{"formula": "MgCd2ZnS4", "sg": "R3m, No. 160", "case": "(11-20) surface plane, t_film = 10.0 Å", "xc": "HSE06 hybrid DFT", "surface energy σ [J m-2]": 0.43}
{"formula": "SnS", "sg": "P4/m, No. 83", "case": "Se(S) (site 1 of 2), 1-in-16 replacement", "xc": "rVV10", "ΔE_sub [eV]": 0.28}
{"formula": "1T-NbS2", "case": "C(S), dopant: C, 12.5%", "xc": "optB88-vdW", "average DOS within approximately ±0.4 eV of the Fermi level [states/eV per atom]": 0.372}
{"formula": "Hg2NiTeO6", "sg": "R-3, No. 148", "case": "v(Hg)^0, 40-atom host supercell", "xc": "r2SCAN+rVV10", "remark": "not the ground state", "total spin moment per cell [μ_B]": 10, "max. atomic spin moment ms [μ_B]": 1.834}